Simulation summary

Task: estimate the SevenNet-l3i5 (machine-learned potential) result for Hg substituting for Ga (site 1 of 3) in Ga7Te10 (space group R32) (1 in 14).
Answer: substitution energy 0.46 eV

Task: estimate the PBEsol result for substitutional Ge on the In site (Ge_In) in NaCl-type InTe (1 out of 16).
Answer: substitution energy 0.49 eV

Q: What does r2SCAN+SOC give for Pb substituting for Si in Zr2Si (space group I4/mcm) (1 in 8)?
A: The substitution energy is 2.01 eV.

Q: What does BEEF-vdW give for Ag substituting for Cu in Cu3N (space group Pm-3m) (1 in 24) (remark: doubtful: it includes the strain energy of another functional's geometry)?
A: The substitution energy is 0.72 eV.

Task: estimate the PET-OMat-S (machine-learned potential) result for substitutional Cu on the Co site (Cu_Co) in AlCo2YC (space group #63) (1 out of 12).
Answer: substitution energy 0.77 eV

Task: estimate the r2SCAN result for substitutional Se on the Te site (Se_Te) (site 1 of 5) in Zn2Cd4STe5 (space group #8) (1 out of 15).
Answer: substitution energy -0.50 eV

Task: estimate the SevenNet-l3i5 (machine-learned potential) result for substitutional Cd on the Mg site (Cd_Mg) in ZnNiHfMg (space group #216) (1 out of 8).
Answer: substitution energy 0.18 eV

Q: What does r2SCAN give for substitutional Nb on the Mo site (Nb_Mo) in MoLa2O5 (space group #87) (1 out of 4)?
A: The substitution energy is -1.59 eV.

Task: estimate the r2SCAN+D3(BJ) result for substitutional Zn on the Ge site (Zn_Ge) (6-fold site) in orthorhombic CaGe2O5 (1 out of 8).
Answer: substitution energy 4.40 eV

Q: What does PBEsol give for substitutional Mo on the Ti site (Mo_Ti) in SnAlTi2 (space group #123) (1 out of 16) (remark: doubtful)?
A: The substitution energy is 0.97 eV.

Q: What does r2SCAN give for S substituting for As (site 1 of 2) in Ga2Al2As3Sb (space group Cmm2) (1 in 12)?
A: The substitution energy is 0.33 eV.

Q: What does HSE06 give for substitutional Tl on the Ga site (Tl_Ga) in AlGa2La4 (space group #166) (1 out of 8)?
A: The substitution energy is 0.22 eV.